C₂CoTm (Amm2)
functional: r²SCAN
number of 5d electrons per thulium atom in filled states: 2.0
EF-referenced center of mass of the occupied Tm 5d partial DOS: -4.10 eV
number of 3d electrons per cobalt atom in filled states: 7.8
EF-referenced center of mass of the occupied Co 3d partial DOS: -1.91 eV
number of 2p electrons per carbon atom in filled states: 3.3
EF-referenced center of mass of the occupied C 2p partial DOS: -5.28 eV

CScSnZr (P-3m1)
functional: r²SCAN
number of 3d electrons per scandium atom in filled states: 1.8
EF-referenced center of mass of the occupied Sc 3d partial DOS: -2.35 eV
number of 4d electrons per zirconium atom in filled states: 2.9
number of 5s electrons per tin atom in filled states: 1.5
EF-referenced center of mass of the occupied Sn 5s partial DOS: -7.41 eV
number of 5p electrons per tin atom in filled states: 2.8

I₁₀RuY₆ (P-1)
functional: r2SCAN+rVV10
number of 4d electrons per yttrium atom in filled states: 2.0
number of 4d electrons per ruthenium atom in filled states: 7.3
centroid of the occupied Ru 4d PDOS (E_VBM = 0): -2.17 eV
number of 5p electrons per iodine atom in filled states: 5.3
centroid of the occupied I 5p PDOS (E_VBM = 0): -4.15 eV

AmB4O7 (Pmn21)
functional: r²SCAN
number of 2p electrons per oxygen atom in filled states: 4.1
centroid of the occupied O 2p PDOS (E_VBM = 0): -7.54 eV